[MACE-MPA-0 (machine-learned potential)] RuAl2 (I4/mmm), -0.75% uniaxial deformation along [110]: E(ε) − E(0) = 0.698 meV per atom, uniaxial stress (tension positive) = -2.170 GPa
[PBEsol] GaAl2B2N5 (R3m), -2.25% biaxial strain in the (0001) plane: E(ε) − E(0) = 15.74 meV per atom, half-trace of the in-plane stress tensor (compression negative) = -13.00 GPa
[SevenNet-l3i5 (machine-learned potential)] Cr2InB2 (Cmmm), +3% uniaxial deformation along [010]: E(ε) − E(0) = 3.325 meV per atom, uniaxial stress (tension positive) = 3.177 GPa
[BEEF-vdW] Cs3KLi2P2 (Pm), +1.12% shear strain between [001] and [010]: E(ε) − E(0) = 0.089 meV per atom, stress in shear = 0.071 GPa